Simulation summary

the reaction Rh(acac)3* → Rh(CH3C(O)CHC(CH2)O)(acac)2* + H* on Rh(111) precovered with 2.5 CH3 per nm², 1.57 nm² cell, acac: acetylacetonate | rev-vdW-DF2 (remark: this method missed its lab check on clean surfaces' barriers; the search may have missed a lower arrangement of the layer) | intrinsic activation energy of the surface step, from the adsorbed reactant: 0.42 eV | TS energy shift, covered minus clean surface, gas-referenced: 0.27 eV
MoHBr3* → MoBr3* + H* on Mo(110) | rev-vdW-DF2 (remark: this method missed its lab check; the path may rise further; only an estimate, as no saddle converged; a reactant or product has no intact minimum; further bonds break past the saddle) | intrinsic activation energy of the surface step, from the adsorbed reactant: 0.21 eV
reaction Me-amd* → CH3NC(CH3)NCH2* + H* on Al/Ni-terminated NiAl(110), Me-amd: N,N'-dimethylacetamidinate | optB88-vdW//rev-vdW-DF2 (remark: the same calculation in rev-vdW-DF2 missed its lab check) | intrinsic activation energy of the surface step, from the adsorbed reactant: 1.22 eV
CH2CO* → CHCO* + H* on Ru(10-11) | r2SCAN+rVV10//rev-vdW-DF2 (remark: the same calculation in rev-vdW-DF2 missed its lab check) | intrinsic activation energy of the surface step, from the adsorbed reactant: 0.53 eV | ETS − E(gas-phase reactant): -2.35 eV